First-principles data

Within DFT (PBE), triclinic CaSiB2O6 (P1) is found to have a volume of 10.3 Å³/atom.

trigonal Cu5Li2S5 (P3m1) was studied in DFT (r2SCAN), where its volume equals 15.6 Å³/atom.

monoclinic Mo3Zr2Ge4 (P21/c) (treated as non-magnetic) was studied in DFT (r2SCAN), where its volume equals 16.6 Å³/atom.

Within DFT (r2SCAN), triclinic Co3MnCaB4 (P-1) is found to have a volume of 10.3 Å³/atom.